First-principles data

monoclinic K2C3O5N4 (P21/c) by DFT (r2SCAN) → calculated least direct gap 1.97 eV